Within r2SCAN+U, Rb3Cu2F6 (I4/mmm) is found to have a spin polarisation of current of -100 %. Ba$_{2}$CuN$_{2}$ (No. 139) was studied in r2SCAN, where its spin polarisation of current equals -100 %. KIrV2O8 (C2/m) was studied in r2SCAN, where its spin polarisation of current equals -100 %. Within r2SCAN, Sr3Ni2Zn2P4 (P-3m1) is found to have a spin polarisation of current of -8 %. Na4Ce3SnS8 (R-3m) was studied in r2SCAN, where its spin polarisation of current equals 8 %. Within r2SCAN, K$_{2}$Tl$_{2}$IrO$_{6}$ (No. 12) is found to have a spin polarisation of current of -100 %. K$_{3}$Ce$_{3}$InSe$_{8}$ (No. 166) was studied in r2SCAN+rVV10, where its spin polarisation of current equals 100 %. Within r2SCAN, KFeZrS$_{3}$ (No. 63) is found to have a spin polarisation of current of -100 %. Rb$_{3}$U$_{3}$SnSe$_{8}$ (No. 166) was studied in r2SCAN+rVV10, where its spin polarisation of current equals 100 %. Within r2SCAN, NaFeVSe$_{3}$ (No. 11) is found to have a spin polarisation of current of 7 %. Li$_{3}$Ce$_{3}$TiS$_{8}$ (No. 166) was studied in r2SCAN, where its spin polarisation of current equals 99 %. (O2)Zn2F6 (P2/c) was studied in r2SCAN+rVV10, where its spin polarisation of current equals 100 %. EuCd$_{2}$As$_{2}$ (No. 164) was studied in r2SCAN+rVV10, where its spin polarisation of current equals -6 %. Within r2SCAN+rVV10, Tl$_{3}$Pu$_{2}$VSe$_{6}$ (No. 12) is found to have a spin polarisation of current of 100 %. CaCuMg6O8 (P4/mmm) was studied in r2SCAN+U, where its spin polarisation of current equals -100 %. Mn$_{2}$FeF$_{8}$ (No. 121) was studied in r2SCAN+U, where its spin polarisation of current equals 100 %. Rb$_{2}$Ni$_{2}$PuS$_{4}$ (No. 12) was studied in r2SCAN, where its spin polarisation of current equals 100 %. Within r2SCAN+rVV10, Rb$_{2}$CdUTe$_{4}$ (No. 10) is found to have a spin polarisation of current of 100 %. Within r2SCAN, Rb$_{2}$PaO$_{4}$ (No. 139) is found to have a spin polarisation of current of -99 %. Ag$_{2}$MnSbS$_{4}$ (No. 31) was studied in r2SCAN, where its spin polarisation of current equals 98 %. Within r2SCAN+U, NaV2Cl6 (C2/m) is found to have a spin polarisation of current of 100 %. Within r2SCAN+rVV10, K$_{3}$Ce$_{3}$TiSe$_{8}$ (No. 166) is found to have a spin polarisation of current of 95 %. Within r2SCAN+rVV10, K$_{3}$Ce$_{3}$MgSe$_{8}$ (No. 166) is found to have a spin polarisation of current of 100 %. YCu$_{2}$F$_{6}$ (No. 12) was studied in r2SCAN+U, where its spin polarisation of current equals -100 %. Na$_{3}$MnPu$_{2}$Se$_{6}$ (No. 12) was studied in r2SCAN+rVV10, where its spin polarisation of current equals 100 %. Within r2SCAN+rVV10, TbPuPBr$_{2}$ (No. 156) is found to have a spin polarisation of current of -72 %. Na5Ce3Se8 (R-3m) was studied in r2SCAN+rVV10, where its spin polarisation of current equals 100 %. Within r2SCAN+rVV10, C4H5EuN2O7S (P21/c) is found to have a spin polarisation of current of 28 %. Within r2SCAN+rVV10, Na$_{3}$Sc$_{3}$CrTe$_{8}$ (No. 166) is found to have a spin polarisation of current of 7 %. monoclinic Au₂Cl₆Ru (C2/c, No. 15) was studied in r2SCAN+rVV10, where its spin polarisation of current equals -33 %. Within r2SCAN+U, Tl$_{2}$NiRh$_{3}$F$_{12}$ (No. 166) is found to have a spin polarisation of current of -100 %. Within r2SCAN+rVV10, Cs3PaPu2Te6 (C2/m) is found to have a spin polarisation of current of 100 %.